Computed values

Formula & Case & Theory & Remark & Result \\
\hline
antipolar orthorhombic (Pbca) Hf$_{0.25}$Zr$_{0.75}$O$_{2}$ doped with 6.25 cat.% Ba, charge-compensated by oxygen vacancies on 3.12% of the O sites & zero stress, one Zr$_{23}$Hf$_{7}$Ba$_{2}$O$_{62}$ special quasirandom structure (SQS) & HSE06 on r²SCAN+rVV10 geometries & not checked against measurements & energy relative to the polar orthorhombic Pca2_1 phase -19.4 meV per formula unit \\
a-SiO$_{2}$ with 4.1 surface OH sites per nm² & gain peak (mostly the O-H stretch of hydrogen-bonded OH bonded to Si) in the infrared difference spectrum (after less before, reacting groups only, field normal to the surface, 20 cm-1 line width) of the step O-H* + (O)2MoCl3* → (O)3MoCl2* + HCl (earlier: MoCl5 binds at O-H and loses Cl as HCl, then the grafted group loses Cl as HCl to another O-H), 1.5 nm² per periodic cell & r²SCAN+rVV10 & not checked against measurements; one small patch, and a learned potential made the glass; noisy force constants; the product may have lower forms & infrared intensity per cell of a single line as high as the gain peak 8.5 km/mol \\
the gas-phase reaction Cr(Me-amd)3 + H2O → Cr(OH)(Me-amd)2 + HMe-amd & Me-amd: N,N'-dimethylacetamidinato & transition-state theory on ωB97M-V//PBE0-D3(BJ) & not checked against measurements; the saddle lies below the separated products; a lower saddle may have been missed; the barrier from the reactants' complex may be much higher & log10 of the effective first-order rate constant in s⁻¹ for 100 Pa of coreactant at 200 °C -1.4; log10 of the effective first-order rate constant in s⁻¹ for 100 Pa of coreactant at 300 °C -0.8; log10 of the effective first-order rate constant in s⁻¹ for 100 Pa of coreactant at 400 °C -0.4 \\
ZnEt2 adsorbed on fluorinated anatase TiO2(001), with 4.7 terminal F per nm² & non-dissociative adsorption, θ = 0.78 nm⁻² & rev-vdW-DF2//r²SCAN+rVV10 & not checked against measurements; the real surface's reconstruction is left out & adsorption energy (negative if bound) -0.41 eV \\